Relaxed structures from a DFT study of an O vacancy near the interface of Al2O3 on Ge(001)

They can include metastable forms and reference structures, such as a clean host or a free molecule. Learned potentials proposed many of the starting structures, and made any amorphous part.

A periodic cell (Al52Ge96H4O89), relaxed in r2SCAN:
241
Lattice="11.3521 0 0 0 11.3521 0 0.9681 0.4424 29.8057" pbc="T T T"
O 8.51 8.747 0.098
Ge 2.157 2.059 0.44
Ge 4.385 4.293 0.38
Ge 5 10.593 0.391
Ge 7.441 1.4 0.644
Ge 10.514 4.783 0.823
Ge 0.977 6.426 0.936
Ge 7.394 7.451 0.874
Ge 9.866 9.737 0.927
Ge 3.263 0.296 1.817
Ge 5.922 2.941 1.844
Ge 0.27 2.9 1.872
Ge 3.034 5.656 2.004
Ge 5.751 8.806 1.985
Ge 8.763 5.824 2.117
Ge 0.208 8.453 2.104
Ge 8.707 0.066 2.216
Ge 1.745 10.089 3.259
Ge 10.239 1.529 3.425
Ge 4.57 1.574 3.434
Ge 7.274 4.36 3.37
Ge 4.41 7.225 3.357
Ge 1.678 4.215 3.47
Ge 10.127 7.208 3.629
Ge 7.265 9.991 3.558
Ge 0.311 0.082 4.789
Ge 8.726 2.931 4.792
Ge 5.879 5.807 4.786
Ge 3.009 8.619 4.797
Ge 5.901 0.127 4.902
Ge 3.116 2.893 4.902
Ge 0.255 5.707 4.875
Ge 8.71 8.625 4.985
Ge 1.684 1.479 6.302
Ge 7.351 1.538 6.292
Ge 10.147 4.325 6.263
Ge 4.502 4.386 6.265
Ge 1.646 7.191 6.273
Ge 7.287 7.164 6.315
Ge 4.456 10.024 6.25
Ge 10.206 10.073 6.276
Ge 8.777 0.119 7.695
Ge 11.58 2.921 7.681
Ge 5.91 2.957 7.685
Ge 3.069 5.774 7.68
Ge 8.751 5.752 7.699
Ge 5.879 8.628 7.69
Ge 11.57 8.599 7.683
Ge 3.09 11.423 7.724
Ge 4.513 1.53 9.133
Ge 10.189 1.52 9.131
Ge 7.344 4.341 9.123
Ge 1.653 4.36 9.11
Ge 4.473 7.202 9.101
Ge 10.157 7.189 9.136
Ge 1.647 10.013 9.103
Ge 7.338 10.042 9.104
Ge 3.033 2.91 10.53
Ge 8.764 2.925 10.546
Ge 5.926 5.8 10.482
Ge 3.05 8.605 10.519
Ge 8.721 8.608 10.538
Ge 5.962 11.48 10.547
Ge 11.626 11.456 10.521
Ge 11.601 5.779 10.553
Ge 4.493 4.386 11.854
Ge 4.478 10.047 11.887
Ge 10.176 10.068 11.897
Ge 1.649 1.5 12.023
Ge 7.399 1.518 12.027
Ge 10.203 4.32 11.963
Ge 1.65 7.236 12.001
Ge 7.284 7.198 11.974
Ge 5.9 3.019 13.297
Ge 8.753 5.746 13.31
Ge 3.136 5.793 13.328
Ge 5.82 8.651 13.344
Ge 11.566 8.723 13.379
Ge 3.112 11.409 13.387
Ge 8.903 11.45 13.442
Ge 11.525 2.852 13.464
Ge 4.652 1.457 14.716
Ge 1.759 4.299 14.687
Ge 10.114 7.246 14.695
Ge 7.312 10.045 14.677
Ge 7.412 4.288 14.778
Ge 4.44 7.239 14.855
Ge 1.639 10.121 14.907
Ge 10.139 1.578 15.13
Ge 11.64 5.805 15.876
Ge 6.442 0.489 16.013
Ge 6.194 5.993 16.018
Ge 3.127 2.766 16.088
Ge 8.471 8.457 16.08
Ge 8.017 2.425 16.299
Ge 2.662 8.346 16.252
Ge 0.609 0.41 16.527
O 7.429 7.115 16.784
O 1.327 7.049 16.879
O 1.838 1.829 17.107
H 10.958 5.122 17.078
O 6.445 3.201 17.366
H 5.893 11.471 17.373
O 9.053 9.282 17.494
O 3.61 3.5 17.676
O 5.568 5.847 17.733
O 5.837 8.993 17.75
O 2.963 8.998 17.843
O 8.809 2.355 18.015
O 11.722 10.945 18.057
Al 5.293 4.179 18.416
Al 6.274 7.432 18.439
Al 1.97 3.092 18.557
Al 1.041 6.69 18.604
Al 4.437 9.118 18.746
Al 7.176 2.51 18.924
O 11.548 3.056 18.94
O 1.826 5.107 18.905
Al 8.537 9.299 19.138
O 5.825 1.463 19.224
Al 9.982 2.224 19.445
O 10.852 6.137 19.449
Al 11.774 9.862 19.405
O 7.693 7.737 19.529
O 0.953 8.165 19.534
O 6.817 4.066 19.682
O 4.921 7.746 19.752
O 4.418 10.498 19.884
O 7.698 10.671 19.858
O 4.499 4.611 19.97
O 10.128 9.211 19.988
Al 6.019 11.351 20.019
Al 11.389 4.527 20.07
O 8.219 1.946 20.302
O 2.536 2.98 20.255
Al 2.851 4.915 20.41
O 10.306 0.661 20.459
Al 10.641 7.577 20.51
O 9.992 3.663 20.695
O 1.412 10.728 20.739
Al 5.901 4.447 21.131
Al 8.523 0.371 21.221
Al 7.387 7.318 21.239
Al 3.182 10.554 21.177
O 3.214 6.457 21.338
O 1.198 4.958 21.366
Al 8.636 3.1 21.592
O 6.061 6.185 21.583
Al 4.709 7.537 21.602
Al 11.551 0.39 21.667
O 9.087 7.126 21.731
O 6.44 0.325 21.778
Al 2.522 2.277 21.836
O 6.388 8.625 21.896
O 3.535 0.786 21.977
O 11.54 7.413 22.055
O 3.617 9.128 22.119
O 5.154 3.123 22.243
Al 1.694 6.475 22.191
O 7.591 4.266 22.32
O 0.875 1.847 22.372
O 8.937 1.632 22.549
O 8.596 10.361 22.477
Al 5.136 1.107 22.817
Al 6.855 10.017 22.809
Al 10.147 7.143 23.135
O 11.228 10.863 23.173
O 2.619 3.296 23.308
O 5.311 10.725 23.654
Al 4.297 3.511 23.779
O 2.049 6.434 23.838
O 4.67 7.524 23.823
Al 7.028 4.228 23.946
Al 3.996 9.183 23.904
Al 9.689 10.228 23.904
Al 0.914 2.684 24.092
O 9.987 8.48 24.232
Al 8.914 1.782 24.274
O 10.49 5.79 24.258
O 4.746 1.904 24.39
O 10.292 2.918 24.417
O 5.387 4.849 24.381
O 7.315 2.561 24.509
O 7.223 9.407 24.589
O 2.48 9.982 24.595
Al 0.993 10.914 24.578
Al 0.868 5.844 24.847
O 8.975 11.514 24.958
O 1.348 1.23 25.069
O 0.987 4.139 25.234
Al 5.029 6.516 25.23
Al 9.838 4.439 25.309
Al 5.943 10.48 25.334
O 8.057 4.683 25.38
O 4.667 9.392 25.677
O 11.225 10.065 25.654
Al 7.701 8.365 25.926
Al 10.803 8.274 26.031
Al 4.858 1.726 26.179
Al 7.299 3.204 26.25
O 12.109 6.975 26.201
O 6.456 0.5 26.256
O 6.418 7.162 26.329
Al 3.133 10.069 26.317
O 3.757 0.393 26.55
O 3.247 2.834 26.494
O 3.907 5.939 26.521
O 9.177 7.618 26.497
Al 8.291 11.583 26.709
Al 2.163 1.423 26.842
O 8.534 2.129 26.776
O 5.674 3.206 26.819
Al 12.092 3.945 27.01
O 10.334 4.149 26.979
O 8.026 9.761 27.122
O 2.824 8.532 27.154
Al 2.292 6.756 27.258
O 1.654 10.981 27.278
O 11.937 2.255 27.434
Al 3.774 4.275 27.372
Al 11.249 10.59 27.496
O 9.915 11.718 27.548
Al 10.093 2.22 27.734
O 1.994 4.954 27.65
O 10.845 8.896 27.76
Al 9.127 8.649 28.109
Al 6.345 6.999 28.188
O 6.141 5.375 28.755
Al 3.587 8.525 28.784
O 2.621 1.43 28.874
O 7.955 7.512 28.905
O 5.204 8.048 28.872
H 5.514 10.501 28.852
O 2.489 7.133 29.044
Al 2.074 11.134 29.07
O 4.067 3.823 29.158
H 11.071 5.093 29.166
O 9.555 2.587 29.361
O 11.697 10.928 29.351
O 7.348 0.689 29.553
O 3.113 9.933 29.638

A periodic cell (Al52Ge96H4O89, charge +2), relaxed in HSE06:
241
Lattice="11.3521 0 0 0 11.3521 0 0.9681 0.4424 29.8057" pbc="T T T"
O 8.575 8.845 0.135
Ge 4.526 4.26 0.365
Ge 2.184 1.983 0.473
Ge 5.09 10.582 0.485
Ge 7.545 1.425 0.732
Ge 10.684 4.898 0.727
Ge 1.183 6.535 0.798
Ge 7.53 7.478 0.853
Ge 9.958 9.753 1.009
Ge 3.412 0.349 1.912
Ge 0.389 3.039 1.883
Ge 6.044 2.978 1.896
Ge 3.185 5.727 1.926
Ge 5.899 8.815 2.024
Ge 8.929 5.873 2.091
Ge 0.344 8.46 2.086
Ge 8.816 0.098 2.279
Ge 1.814 10.15 3.232
Ge 4.518 7.262 3.342
Ge 10.361 1.599 3.401
Ge 1.831 4.314 3.443
Ge 7.401 4.439 3.363
Ge 4.696 1.644 3.499
Ge 10.253 7.243 3.629
Ge 7.376 10.017 3.597
Ge 0.41 0.155 4.788
Ge 8.853 3.006 4.785
Ge 5.983 5.87 4.782
Ge 3.125 8.697 4.769
Ge 6.012 0.164 4.93
Ge 3.206 2.964 4.911
Ge 0.375 5.75 4.865
Ge 8.824 8.651 4.993
Ge 1.73 7.263 6.242
Ge 1.772 1.54 6.297
Ge 7.457 1.598 6.28
Ge 10.257 4.383 6.264
Ge 4.591 4.455 6.257
Ge 7.376 7.212 6.317
Ge 4.543 10.079 6.254
Ge 10.29 10.131 6.259
Ge 3.161 0.12 7.712
Ge 8.862 0.171 7.696
Ge 0.307 2.963 7.68
Ge 5.997 3.018 7.668
Ge 8.826 5.789 7.686
Ge 3.151 5.851 7.671
Ge 0.294 8.659 7.672
Ge 5.952 8.669 7.682
Ge 4.578 1.582 9.1
Ge 10.252 1.579 9.132
Ge 1.717 4.414 9.092
Ge 7.407 4.397 9.114
Ge 10.211 7.237 9.107
Ge 4.541 7.261 9.105
Ge 1.711 10.065 9.088
Ge 7.393 10.09 9.086
Ge 6.011 0.183 10.525
Ge 3.109 2.966 10.521
Ge 8.788 2.964 10.533
Ge 5.982 5.849 10.482
Ge 11.637 5.82 10.53
Ge 3.089 8.647 10.506
Ge 8.761 8.639 10.523
Ge 11.674 11.494 10.503
Ge 4.505 10.107 11.845
Ge 4.556 4.429 11.858
Ge 10.195 4.381 11.932
Ge 10.205 10.101 11.858
Ge 1.693 1.536 11.989
Ge 7.42 1.566 12.022
Ge 7.32 7.239 11.991
Ge 1.667 7.274 11.969
Ge 5.931 3.052 13.329
Ge 3.147 5.823 13.282
Ge 5.841 8.736 13.32
Ge 11.557 8.74 13.338
Ge 11.521 2.891 13.381
Ge 8.761 5.766 13.361
Ge 3.151 11.445 13.378
Ge 8.891 11.447 13.391
Ge 1.706 4.343 14.596
Ge 4.65 1.501 14.74
Ge 10.109 7.316 14.717
Ge 7.295 10.128 14.701
Ge 4.441 7.293 14.771
Ge 1.63 10.114 14.836
Ge 7.438 4.272 14.857
Ge 10.215 1.488 15.011
Ge 11.662 5.866 15.857
Ge 6.202 6.064 15.925
Ge 2.937 2.723 15.975
Ge 6.49 0.618 16.054
Ge 8.444 8.536 16.103
Ge 8.272 2.381 16.247
Ge 2.65 8.364 16.211
Ge 0.581 0.338 16.494
O 7.389 7.178 16.745
O 1.391 7.039 16.873
O 1.705 1.798 17.038
H 10.986 5.157 17.051
H 6.041 0.337 17.476
O 3.358 3.55 17.51
O 5.395 5.982 17.55
O 8.932 9.376 17.527
O 6.26 3.42 17.598
O 5.738 9.08 17.589
O 2.879 9.166 17.73
O 8.72 2.479 17.984
O 11.599 10.888 17.996
Al 4.896 4.321 18.08
Al 6.164 7.532 18.306
Al 1.82 3.089 18.552
Al 0.983 6.626 18.602
Al 4.364 9.265 18.602
O 1.757 5.048 18.876
Al 6.994 2.566 18.985
O 11.437 2.998 18.981
Al 8.425 9.328 19.18
O 5.724 1.408 19.251
O 10.793 6.075 19.422
Al 11.658 9.811 19.364
Al 9.839 2.183 19.512
O 4.773 7.822 19.544
O 7.514 7.793 19.474
O 0.862 8.121 19.486
O 4.426 4.704 19.694
O 4.324 10.505 19.865
O 10.034 9.157 19.966
O 7.565 10.614 19.998
Al 11.229 4.459 20.109
O 8.163 1.791 20.174
O 2.51 2.936 20.212
Al 5.92 11.362 20.159
O 6.966 3.852 20.284
Al 2.786 4.815 20.383
O 10.222 0.604 20.512
Al 10.517 7.51 20.48
O 9.807 3.63 20.681
O 1.318 10.664 20.666
Al 5.584 4.559 21.028
Al 3.053 10.492 21.098
O 3.09 6.417 21.239
Al 7.271 7.332 21.192
Al 8.453 0.361 21.284
O 1.121 4.863 21.344
Al 4.555 7.541 21.283
Al 8.253 3.253 21.449
O 5.883 6.246 21.412
O 8.98 7.016 21.542
Al 11.514 0.347 21.641
Al 2.514 2.31 21.866
O 6.155 11.55 21.938
O 3.356 0.671 22.022
O 6.278 8.572 21.984
O 3.476 8.987 21.988
O 4.531 3.614 22.065
Al 1.57 6.398 22.148
O 11.373 7.309 22.061
O 0.825 1.814 22.317
O 8.568 1.739 22.483
O 8.416 10.409 22.631
O 7.799 4.453 22.671
Al 4.832 0.626 23.033
Al 9.909 6.946 23.049
Al 6.694 9.917 23.047
O 11.145 10.763 23.093
O 2.493 3.139 23.469
Al 3.835 9.057 23.743
Al 4.199 3.543 23.765
O 1.937 6.39 23.793
O 5.03 10.402 23.811
O 9.182 8.214 24.027
Al 9.613 10.115 23.966
Al 0.792 2.572 24.063
Al 8.789 1.755 24.18
O 4.792 1.905 24.24
Al 7.095 4.237 24.171
O 10.38 5.763 24.309
O 4.543 7.606 24.285
O 10.223 2.785 24.425
O 5.389 4.788 24.472
Al 0.92 10.724 24.502
O 2.507 9.906 24.626
O 7.287 2.556 24.747
Al 12.118 5.823 24.836
O 7.062 9.332 24.858
O 1.186 1.06 25.021
O 8.997 11.539 25.002
O 12.144 4.109 25.187
O 11.064 9.648 25.254
Al 9.924 4.292 25.389
Al 5.062 6.395 25.372
Al 7.982 7.92 25.393
O 8.112 4.634 25.64
Al 5.078 1.503 25.988
O 6.63 6.974 26.247
O 3.669 0.504 26.317
O 6.51 0.472 26.291
O 12.098 6.854 26.28
Al 10.977 8.222 26.305
Al 3.203 10.068 26.335
Al 6.372 10.076 26.346
O 2.807 2.982 26.5
Al 7.239 3.216 26.469
O 9.266 7.783 26.566
Al 2.095 1.356 26.653
O 3.997 5.805 26.663
Al 8.377 11.733 26.746
O 5.481 3.077 26.809
O 2.808 8.402 26.917
Al 0.994 3.767 26.963
O 4.842 9.618 26.952
O 8.438 2.174 27.116
O 10.48 4.007 27.059
Al 2.361 6.673 27.278
O 7.928 10.004 27.327
O 1.674 10.915 27.262
Al 3.774 4.135 27.414
O 11.974 2.104 27.492
O 9.98 0.435 27.577
Al 10.149 2.319 27.822
O 2.004 4.949 27.779
O 10.866 9.101 27.827
Al 11.323 10.777 27.806
Al 6.584 6.828 28.136
Al 9.074 8.833 28.081
Al 3.958 8.574 28.382
O 6.399 5.182 28.739
O 2.769 1.359 28.94
O 8.109 7.527 28.907
O 5.383 7.759 28.869
O 2.692 7.245 28.958
H 5.593 10.516 28.952
Al 2.271 11.062 29.037
H 11.116 5.105 29.13
O 4.133 3.718 29.295
O 3.345 9.848 29.424
O 9.722 2.573 29.512
O 11.892 10.992 29.5
O 7.388 0.743 29.721

A periodic cell (Al52Ge96H4O89, charge +2), relaxed in HSE06:
241
Lattice="11.3521 0 0 0 11.3521 0 0.9681 0.4424 29.8057" pbc="T T T"
O 8.565 8.863 0.137
Ge 4.523 4.273 0.357
Ge 2.184 1.997 0.465
Ge 5.094 10.589 0.491
Ge 7.54 1.436 0.735
Ge 10.685 4.907 0.734
Ge 1.18 6.549 0.799
Ge 7.529 7.49 0.858
Ge 9.956 9.77 1.002
Ge 3.413 0.36 1.908
Ge 0.395 3.048 1.886
Ge 6.041 2.989 1.894
Ge 3.187 5.74 1.921
Ge 5.904 8.826 2.036
Ge 8.931 5.885 2.094
Ge 0.343 8.475 2.083
Ge 8.819 0.111 2.279
Ge 1.82 10.158 3.232
Ge 4.524 7.268 3.346
Ge 10.369 1.605 3.403
Ge 1.841 4.323 3.442
Ge 7.406 4.445 3.363
Ge 4.7 1.65 3.498
Ge 10.26 7.253 3.63
Ge 7.388 10.026 3.603
Ge 0.42 0.161 4.79
Ge 8.862 3.013 4.785
Ge 5.992 5.875 4.786
Ge 3.133 8.704 4.771
Ge 6.021 0.172 4.931
Ge 3.215 2.972 4.913
Ge 0.385 5.759 4.865
Ge 8.835 8.658 4.998
Ge 1.743 7.266 6.247
Ge 1.785 1.545 6.299
Ge 7.47 1.602 6.282
Ge 10.271 4.387 6.264
Ge 4.606 4.457 6.262
Ge 7.389 7.216 6.32
Ge 4.555 10.082 6.255
Ge 10.304 10.135 6.264
Ge 3.177 0.124 7.714
Ge 8.878 0.175 7.7
Ge 0.321 2.967 7.683
Ge 6.014 3.021 7.673
Ge 8.841 5.792 7.688
Ge 3.168 5.854 7.676
Ge 0.31 8.662 7.676
Ge 5.966 8.672 7.686
Ge 4.598 1.582 9.104
Ge 10.271 1.58 9.138
Ge 1.736 4.413 9.096
Ge 7.426 4.398 9.118
Ge 10.23 7.236 9.11
Ge 4.561 7.261 9.112
Ge 1.732 10.066 9.091
Ge 7.411 10.091 9.089
Ge 6.031 0.183 10.53
Ge 3.131 2.965 10.525
Ge 8.81 2.967 10.54
Ge 6.004 5.848 10.491
Ge 11.66 5.82 10.533
Ge 3.11 8.648 10.512
Ge 8.78 8.637 10.524
Ge 0.346 11.493 10.506
Ge 4.577 4.428 11.866
Ge 10.223 4.381 11.937
Ge 4.529 10.105 11.852
Ge 10.231 10.093 11.856
Ge 1.721 1.53 11.995
Ge 7.441 1.567 12.026
Ge 7.349 7.235 11.999
Ge 1.691 7.27 11.976
Ge 5.951 3.05 13.338
Ge 3.168 5.819 13.294
Ge 5.864 8.727 13.323
Ge 11.58 8.733 13.344
Ge 11.558 2.894 13.383
Ge 8.798 5.766 13.372
Ge 3.181 11.441 13.391
Ge 8.92 11.443 13.382
Ge 1.737 4.334 14.618
Ge 10.152 7.305 14.743
Ge 7.328 10.12 14.687
Ge 4.674 1.502 14.758
Ge 4.473 7.281 14.784
Ge 1.66 10.095 14.843
Ge 7.47 4.269 14.856
Ge 10.264 1.472 14.997
Ge 11.7 5.849 15.9
Ge 6.241 6.055 15.935
Ge 6.533 0.613 16.035
Ge 2.968 2.72 16.01
Ge 8.476 8.539 16.099
Ge 8.321 2.368 16.211
Ge 2.67 8.336 16.227
Ge 0.624 0.334 16.497
O 7.417 7.19 16.747
O 1.455 6.985 16.928
O 1.727 1.795 17.057
H 11.016 5.127 17.081
H 6.109 0.322 17.462
O 6.245 3.383 17.502
O 3.38 3.556 17.538
O 8.951 9.402 17.516
O 5.441 5.979 17.56
O 5.751 9.089 17.576
O 2.885 9.18 17.728
O 8.745 2.474 17.959
O 11.615 10.874 17.989
Al 4.939 4.317 18.102
Al 6.179 7.542 18.303
Al 1.858 3.111 18.601
Al 4.376 9.283 18.586
Al 1.079 6.568 18.676
Al 7.003 2.557 18.895
O 11.462 2.982 19.033
O 1.83 4.996 18.997
O 5.737 1.404 19.216
Al 8.449 9.345 19.168
Al 11.683 9.782 19.34
Al 9.85 2.188 19.508
O 10.861 6.035 19.477
O 4.777 7.841 19.526
O 7.534 7.822 19.466
O 0.888 8.1 19.495
O 4.531 4.694 19.722
O 4.322 10.519 19.855
O 10.056 9.14 19.957
O 7.568 10.613 20
O 8.154 1.781 20.138
O 7.001 3.881 20.121
Al 5.921 11.37 20.143
O 2.545 2.855 20.239
Al 11.277 4.423 20.185
O 10.199 0.589 20.501
Al 2.958 4.704 20.545
Al 10.556 7.496 20.474
O 9.797 3.629 20.716
O 1.311 10.648 20.657
Al 5.736 4.585 21.104
Al 3.049 10.487 21.084
O 3.092 6.429 21.239
Al 7.284 7.404 21.186
Al 8.45 0.362 21.268
Al 4.543 7.539 21.254
Al 8.187 3.207 21.354
O 1.163 4.784 21.441
O 5.912 6.314 21.392
O 8.983 7.013 21.561
Al 11.482 11.649 21.626
Al 2.409 2.251 21.878
O 6.131 11.581 21.924
O 3.317 0.656 22.034
O 4.337 3.884 22.024
O 6.294 8.629 21.985
O 3.487 8.996 21.979
O 11.402 7.303 22.067
Al 1.592 6.362 22.16
O 0.742 1.776 22.319
O 8.543 1.755 22.459
O 7.281 4.27 22.489
O 8.408 10.44 22.64
Al 4.806 0.641 23.02
Al 9.933 7.001 23.051
Al 6.688 9.955 23.055
O 11.131 10.724 23.087
O 2.427 3.081 23.474
Al 4.096 3.607 23.73
Al 3.835 9.077 23.733
O 1.956 6.358 23.811
O 5.023 10.435 23.82
O 9.182 8.243 24.036
Al 9.598 10.126 23.976
Al 12.079 2.563 24.059
Al 6.964 4.183 24.144
Al 8.759 1.748 24.157
O 4.779 1.976 24.17
O 10.359 5.778 24.287
O 4.539 7.638 24.303
O 10.177 2.801 24.394
O 5.304 4.799 24.492
Al 0.905 10.725 24.497
O 2.495 9.918 24.611
O 7.261 2.534 24.745
Al 12.099 5.83 24.832
O 7.052 9.353 24.863
O 1.136 1.062 25.022
O 8.985 11.553 25.001
O 12.091 4.113 25.179
O 11.052 9.671 25.275
Al 9.904 4.305 25.367
Al 5.035 6.417 25.384
Al 7.964 7.937 25.396
O 8.075 4.641 25.532
Al 5.067 1.539 25.935
O 6.616 6.985 26.249
O 3.653 0.539 26.259
O 6.489 0.496 26.274
O 12.074 6.869 26.269
Al 10.958 8.239 26.313
Al 3.188 10.093 26.32
Al 6.352 10.1 26.345
O 2.783 3.011 26.483
Al 7.226 3.232 26.454
Al 2.078 1.381 26.635
O 9.247 7.804 26.57
Al 8.358 0.402 26.744
O 3.975 5.835 26.68
O 5.47 3.099 26.782
O 2.785 8.428 26.912
Al 0.963 3.788 26.957
O 10.438 4.024 27.044
O 4.819 9.65 26.952
O 8.42 2.197 27.114
Al 2.34 6.698 27.276
O 7.908 10.029 27.33
O 1.67 10.942 27.253
Al 3.746 4.159 27.409
O 11.954 2.128 27.484
O 9.966 0.455 27.569
Al 10.13 2.335 27.82
O 1.973 4.971 27.767
O 10.85 9.12 27.833
Al 11.313 10.796 27.791
Al 6.569 6.849 28.139
Al 9.056 8.858 28.087
Al 3.937 8.598 28.378
O 6.397 5.199 28.733
O 2.763 1.382 28.925
O 8.094 7.549 28.911
O 5.362 7.78 28.858
O 2.672 7.266 28.954
H 5.597 10.512 28.962
Al 2.26 11.087 29.031
H 11.115 5.113 29.138
O 4.124 3.739 29.281
O 3.329 9.87 29.424
O 9.712 2.587 29.51
O 11.88 11.014 29.487
O 7.39 0.75 29.72

A periodic cell (Al52Ge96H4O89, charge +1, net moment 1 μB), relaxed in HSE06:
241
Lattice="11.3521 0 0 0 11.3521 0 0.9681 0.4424 29.8057" pbc="T T T"
O 8.525 8.778 0.083
Ge 2.078 1.978 0.506
Ge 4.409 4.256 0.452
Ge 5.021 10.577 0.452
Ge 7.481 1.427 0.712
Ge 10.603 4.896 0.742
Ge 1.085 6.562 0.805
Ge 7.469 7.471 0.823
Ge 9.886 9.733 0.868
Ge 3.353 0.337 1.899
Ge 0.31 3.046 1.914
Ge 5.974 2.957 1.911
Ge 3.088 5.754 1.947
Ge 5.843 8.811 1.998
Ge 8.85 5.876 2.099
Ge 0.242 8.489 2.071
Ge 8.781 0.073 2.209
Ge 1.754 10.14 3.22
Ge 4.469 7.268 3.339
Ge 10.293 1.572 3.391
Ge 7.338 4.428 3.367
Ge 4.638 1.618 3.502
Ge 1.766 4.321 3.459
Ge 10.19 7.247 3.623
Ge 7.342 10.012 3.56
Ge 0.363 0.149 4.782
Ge 8.801 2.991 4.779
Ge 5.931 5.867 4.783
Ge 3.079 8.699 4.764
Ge 5.981 0.148 4.915
Ge 3.159 2.96 4.908
Ge 0.316 5.758 4.869
Ge 8.772 8.654 4.987
Ge 1.693 7.258 6.241
Ge 4.511 10.07 6.247
Ge 1.731 1.533 6.293
Ge 7.416 1.584 6.278
Ge 4.553 4.444 6.259
Ge 10.212 4.371 6.258
Ge 7.336 7.207 6.314
Ge 10.252 10.121 6.257
Ge 3.134 0.117 7.705
Ge 8.833 0.165 7.695
Ge 0.274 2.961 7.678
Ge 5.968 3.01 7.67
Ge 3.119 5.846 7.67
Ge 8.792 5.782 7.683
Ge 0.265 8.656 7.674
Ge 5.919 8.663 7.683
Ge 4.557 1.57 9.102
Ge 10.23 1.57 9.132
Ge 1.694 4.405 9.092
Ge 7.385 4.386 9.117
Ge 4.518 7.25 9.106
Ge 10.19 7.223 9.105
Ge 1.693 10.058 9.088
Ge 7.371 10.079 9.086
Ge 5.996 0.173 10.529
Ge 3.095 2.96 10.52
Ge 8.777 2.957 10.538
Ge 5.967 5.842 10.486
Ge 11.625 5.814 10.534
Ge 3.077 8.642 10.509
Ge 8.748 8.63 10.521
Ge 11.662 11.489 10.504
Ge 4.545 4.421 11.861
Ge 10.195 4.37 11.937
Ge 4.501 10.091 11.855
Ge 10.2 10.087 11.856
Ge 1.689 1.528 11.991
Ge 7.414 1.554 12.026
Ge 7.317 7.227 11.993
Ge 1.664 7.266 11.976
Ge 5.93 3.047 13.327
Ge 3.147 5.816 13.294
Ge 5.845 8.719 13.33
Ge 11.56 8.736 13.344
Ge 11.537 2.891 13.39
Ge 8.767 5.758 13.364
Ge 3.153 11.44 13.381
Ge 8.893 11.431 13.393
Ge 1.723 4.334 14.624
Ge 4.66 1.493 14.738
Ge 10.124 7.301 14.723
Ge 7.306 10.106 14.71
Ge 4.463 7.266 14.79
Ge 1.644 10.102 14.845
Ge 7.449 4.257 14.852
Ge 10.244 1.468 15.002
Ge 11.684 5.867 15.884
Ge 6.499 0.602 16.046
Ge 2.977 2.726 16.005
Ge 6.229 6.037 15.952
Ge 8.464 8.515 16.11
Ge 8.298 2.357 16.216
Ge 2.677 8.353 16.216
Ge 0.616 0.342 16.508
O 7.43 7.148 16.752
O 1.422 7.036 16.89
O 1.724 1.811 17.049
H 11.006 5.166 17.081
H 6.046 0.387 17.487
O 6.273 3.345 17.513
O 3.417 3.534 17.537
O 8.982 9.337 17.532
O 5.461 5.944 17.587
O 5.816 9.056 17.616
O 2.946 9.181 17.712
O 8.767 2.449 17.954
O 11.636 10.899 18.013
Al 4.977 4.279 18.138
Al 6.213 7.499 18.349
Al 1.865 3.115 18.583
Al 1.053 6.611 18.637
Al 4.422 9.256 18.604
Al 7.048 2.503 18.897
O 1.859 5.055 18.883
O 11.474 3.016 19.024
O 5.807 1.313 19.168
Al 8.486 9.283 19.189
Al 11.717 9.821 19.384
Al 9.889 2.17 19.527
O 10.858 6.062 19.469
O 7.58 7.749 19.504
O 4.809 7.811 19.543
O 0.921 8.13 19.476
O 4.549 4.667 19.757
O 4.38 10.49 19.873
O 10.097 9.153 19.972
O 7.633 10.566 20.009
O 8.206 1.73 20.135
O 7.002 3.81 20.122
O 2.58 2.921 20.204
Al 11.25 4.444 20.184
Al 5.99 11.318 20.16
Al 2.902 4.795 20.397
O 10.296 0.606 20.545
Al 10.596 7.518 20.504
O 9.795 3.625 20.711
O 1.384 10.676 20.677
Al 5.756 4.503 21.148
Al 3.12 10.507 21.119
O 3.148 6.419 21.229
Al 7.322 7.338 21.245
Al 8.506 0.318 21.288
Al 4.607 7.539 21.289
Al 8.2 3.163 21.367
O 1.197 4.825 21.355
O 5.933 6.255 21.411
O 9.04 7.122 21.648
Al 11.618 0.394 21.662
Al 2.65 2.371 21.893
O 6.248 11.564 21.921
O 3.447 0.682 22.038
O 11.476 7.287 22.037
O 6.301 8.595 21.956
O 3.534 9.004 22.008
O 4.484 3.578 22.057
Al 1.647 6.364 22.15
O 0.93 1.864 22.313
O 8.61 1.721 22.453
O 7.302 4.256 22.469
O 8.509 10.354 22.64
Al 4.937 0.629 23.038
Al 10.03 7.086 23.119
Al 6.785 9.855 23.082
O 11.289 10.851 23.161
O 2.53 3.188 23.52
Al 4.229 3.536 23.798
O 2.025 6.327 23.789
Al 3.893 9.1 23.762
O 5.148 10.402 23.823
Al 9.751 10.25 23.959
Al 0.848 2.645 24.065
Al 8.825 1.804 24.152
O 4.845 1.901 24.245
Al 7.053 4.339 24.152
O 10.416 5.767 24.249
O 10.015 8.47 24.192
O 4.529 7.63 24.325
O 10.257 2.838 24.36
O 5.323 4.807 24.517
O 2.608 10.016 24.632
Al 1.054 10.893 24.578
O 7.351 2.634 24.673
Al 12.144 5.86 24.809
O 7.157 9.145 24.805
O 9.031 11.584 24.953
O 1.287 1.212 25.072
O 12.124 4.16 25.217
Al 7.722 7.508 25.332
Al 9.957 4.33 25.356
Al 4.913 6.381 25.424
O 8.14 4.689 25.584
O 11.234 10.059 25.602
Al 5.187 1.498 26
Al 10.734 8.277 25.972
O 12.027 7.002 26.142
O 6.579 0.393 26.154
Al 6.435 9.993 26.258
O 3.729 0.605 26.397
Al 7.316 3.215 26.407
O 6.39 6.894 26.411
O 9.071 7.673 26.437
Al 3.262 10.165 26.364
O 2.746 3.107 26.652
O 3.791 5.894 26.707
Al 8.403 11.696 26.709
Al 2.132 1.445 26.767
O 5.639 3.005 26.799
O 2.783 8.513 26.948
O 4.892 9.621 26.928
Al 0.886 3.816 26.994
O 10.406 4.007 27.046
O 8.473 2.135 27.051
O 1.722 10.975 27.23
Al 2.162 6.85 27.264
O 7.928 9.986 27.304
Al 11.288 10.584 27.445
O 11.946 2.158 27.537
O 10.001 11.744 27.541
Al 3.462 4.36 27.591
O 10.732 8.925 27.683
Al 10.139 2.252 27.812
O 1.77 5.104 27.827
Al 8.995 8.705 27.963
Al 6.425 6.832 28.24
Al 3.89 8.618 28.423
O 6.27 5.202 28.854
O 8.009 7.488 28.899
H 5.563 10.516 28.905
O 2.648 1.363 28.98
O 2.555 7.333 28.966
O 5.263 7.786 29.016
Al 2.153 11.049 29
H 10.992 5.063 29.173
O 11.785 10.82 29.308
O 3.961 3.796 29.351
O 3.31 9.921 29.444
O 9.655 2.564 29.489
O 7.314 0.754 29.719
